DFT results

| compound | space group | theory | result |
|---|---|---|---|
| Nd14Cu2P6S7 | Pmmm | r²SCAN | mean ε2 of the transitions between bands from 800 to 2500 nm 19.9; mean absorption of a small sphere in water from 700 to 1350 nm 16.0 μm² per μm³; mean absorption of a small sphere in water from 400 to 700 nm 22.1 μm² per μm³ |
| Fe7Co | Im-3m | r²SCAN | mean ε2 of the transitions between bands from 800 to 2500 nm 20.7; mean absorption of a small sphere in water from 700 to 1350 nm 6.1 μm² per μm³; mean absorption of a small sphere in water from 400 to 700 nm 14.5 μm² per μm³ |
| hexagonal Sb2Te | P-3m1 | r2SCAN+D4 | mean ε2 of the transitions between bands from 800 to 2500 nm 43.3 |
| Bi8 Se1 | P3̄m1, no. 164 | r2SCAN+rVV10 | mean ε2 of the transitions between bands from 800 to 2500 nm 46.5; mean absorption of a small sphere in water from 700 to 1350 nm 1.7 μm² per μm³; mean absorption of a small sphere in water from 400 to 700 nm 5.6 μm² per μm³ |
| Al2 Mo2 Nb3 Tc1 | C2, no. 5 | r²SCAN | mean ε2 of the transitions between bands from 800 to 2500 nm 61.0; mean absorption of a small sphere in water from 700 to 1350 nm 3.9 μm² per μm³; mean absorption of a small sphere in water from 400 to 700 nm 9.7 μm² per μm³ |
| Cu4 Ga9 Mn2 | P3̄m1, no. 164 | r²SCAN | mean ε2 of the transitions between bands from 800 to 2500 nm 42.0; mean absorption of a small sphere in water from 700 to 1350 nm 4.2 μm² per μm³; mean absorption of a small sphere in water from 400 to 700 nm 12.3 μm² per μm³ |
| Ca1 Pt1 Si1 | P2₁3, no. 198 | r²SCAN | mean ε2 of the transitions between bands from 800 to 2500 nm 24.9; mean absorption of a small sphere in water from 700 to 1350 nm 5.5 μm² per μm³; mean absorption of a small sphere in water from 400 to 700 nm 17.4 μm² per μm³ |
| C1 N3 Ta4 | Pm3̄m, no. 221 | r²SCAN | mean ε2 of the transitions between bands from 800 to 2500 nm 35.9; mean absorption of a small sphere in water from 700 to 1350 nm 0.8 μm² per μm³; mean absorption of a small sphere in water from 400 to 700 nm 15.8 μm² per μm³ |
| Ba2 Cd1 Rh1 | P2₁/m, no. 11 | r²SCAN | mean ε2 of the transitions between bands from 800 to 2500 nm 20.3; mean absorption of a small sphere in water from 700 to 1350 nm 6.9 μm² per μm³; mean absorption of a small sphere in water from 400 to 700 nm 18.9 μm² per μm³ |
| CdIn | I41md | r²SCAN | mean ε2 of the transitions between bands from 800 to 2500 nm 68.8; mean absorption of a small sphere in water from 700 to 1350 nm 1.7 μm² per μm³; mean absorption of a small sphere in water from 400 to 700 nm 5.7 μm² per μm³ |
| Ir1 Ni2 Rh2 | C2/m, no. 12 | r2SCAN+rVV10 | mean ε2 of the transitions between bands from 800 to 2500 nm 95.3; mean absorption of a small sphere in water from 700 to 1350 nm 1.8 μm² per μm³; mean absorption of a small sphere in water from 400 to 700 nm 7.6 μm² per μm³ |
| Ba3 Ir1 La1 | P4/mmm, no. 123 | r²SCAN | mean ε2 of the transitions between bands from 800 to 2500 nm 27.4; mean absorption of a small sphere in water from 700 to 1350 nm 7.8 μm² per μm³; mean absorption of a small sphere in water from 400 to 700 nm 25.3 μm² per μm³ |
| P2 S1 Y4 | R3̄m, no. 166 | r²SCAN | mean ε2 of the transitions between bands from 800 to 2500 nm 18.6; mean absorption of a small sphere in water from 700 to 1350 nm 10.9 μm² per μm³; mean absorption of a small sphere in water from 400 to 700 nm 20.6 μm² per μm³ |
| Al1 Zn1 | P6₃/mmc, no. 194 | r²SCAN | mean ε2 of the transitions between bands from 800 to 2500 nm 142.0; mean absorption of a small sphere in water from 700 to 1350 nm 0.9 μm² per μm³; mean absorption of a small sphere in water from 400 to 700 nm 3.3 μm² per μm³ |
| Ga1 In5 Sn1 | Pbcm, no. 57 | r²SCAN | mean ε2 of the transitions between bands from 800 to 2500 nm 109.6; mean absorption of a small sphere in water from 700 to 1350 nm 1.1 μm² per μm³; mean absorption of a small sphere in water from 400 to 700 nm 4.2 μm² per μm³ |
| Ti6Ta5NbN14 | P1 | r²SCAN | mean ε2 of the transitions between bands from 800 to 2500 nm 54.3; mean absorption of a small sphere in water from 700 to 1350 nm 3.0 μm² per μm³; mean absorption of a small sphere in water from 400 to 700 nm 32.2 μm² per μm³ |